TASK gives an oxygen vacancy near the a-SiO₂/β-Ga₂O₃(010) interface (4.3 Å from interface 1 in a-SiO₂, coordinated by 2 Si) (remark: one site in one model; shallow levels aren't counted; a nearby site is lower; a lower state of another sort isn't counted) a stable charge state at E_F = VBM of β-Ga₂O₃ of 2 e and a stable defect charge with Fermi energy at the conduction band bottom of β-Ga₂O₃ of 0.00 e.

r2SCAN meta-GGA predicts that (V_O + N) near the interface of β-Ga₂O₃(2̄01) with overlying amorphous Al₂O₃ (1.1 Å from interface 1 on the amorphous Al₂O₃ side) (remark: one site in one model; shallow levels aren't counted; a more oxidized form may be more stable) has a stable charge state at E_F = VBM of β-Ga₂O₃ of 3 e and a stable defect charge with Fermi energy at the conduction band bottom of β-Ga₂O₃ of -1 e.